N_2O≡Si dangling bond near the Si(001)/Si$_2$N$_2$O interface, 3.5 Å into the amorphous Si2N2O from interface 1, total charge 0, reaction: Si• + HF → Si-F + H | LC-ωPBE (remark: one path at one site in one model; the released atom ends up bonded, not free; an end point may not be fully relaxed; not checked against measurements) | energy of the initial state relative to the neutral dangling bond alone and HF in the gas 0.09 eV | energy of the transition state relative to the neutral dangling bond alone and HF in the gas 1.08 eV | energy of the final state relative to the neutral dangling bond alone and HF in the gas -0.39 eV | reaction energy from separated reactants to separated products -0.75 eV
a Si dangling bond (backed by three O) near the interface of SiO2 on the polar faces of 4H-SiC, 4.6 Å into the amorphous SiO2 from interface 1, the Si face, (0001), of 4H-SiC against SiO2, total charge 0, reaction: Si• + HF → Si-F + H | DFT-HSE06 (remark: one path at one site in one model; the released atom ends up bonded, not free; an end point may not be fully relaxed; the reactants have a lower arrangement; not checked against measurements) | energy of the initial state relative to the neutral dangling bond alone and HF in the gas -0.09 eV
a Si dangling bond (backed by three O) near the interface of SiO2 on Si(001) (model 2), 2.6 Å into the amorphous SiO2 from interface 1, total charge 0, reaction: Si• + HF → Si-F + H | r2SCAN+rVV10 (remark: one path at one site in one model; the released atom ends up bonded, not free; the reactants have a lower arrangement; not checked against measurements) | energy of the initial state relative to the neutral dangling bond alone and HF in the gas 0.10 eV